A (11-20)-oriented slab of In2PSb (~9 Å slab cut parallel to {110} of the cubic parent structure, with Bi occupying the outermost Sb sites) was studied in HSE06, where its calculated smallest direct gap equals 1.359 eV.

Within PBEsol, the (001) surface of diamond cubic Si (space group Fd-3m) (12.2 Å film, hydrogen-capped) is found to have a surface energy relative to the bulk and H2 molecules of 0.495 J/m².

W2CsO6 (space group #227) was studied in PET-OMAD-S (machine-learned potential), where its volume equals 15 Å³ per atom.

A (100) slab of ZrTiO4 (zirconium titanate) (space group #12) (5.1 Å slab) was studied in PBE+U (remark: doubtful: it includes the strain energy of another functional's geometry), where its surface energy equals 1.1 J/m².

The (11-20) surface of Ga2AlAsSb2 (space group P3m1) (6.5 Å film) was studied in PBE, where its mean distance to the nearest neighbour equals 2.581 Å, its distance between the film's outermost nuclei equals 4.947 Å and its shortest distance between two atoms equals 2.453 Å.

Within r²SCAN, ScCu2N2Cl (space group P-6m2) is found to have a volume of 13 Å³ per atom.

The (11-20) surface of Si2CGe (space group P3m1) (7.1 Å film) was studied in PBE, where its electron affinity equals 4.4 eV.

Within PBEsol, the (010) NiCoFe surface (space group #44) (8.8 Å slab) is found to have a surface energy of 2.8 J/m².